Computed values

Sr2Pb4Te3Se3 (C2/m) | DFT-HSE06 | calculated electronic band gap 1.6 eV
CuIn (P6/mmm) | DFT-PBEsol | calculated electronic band gap 0.0 eV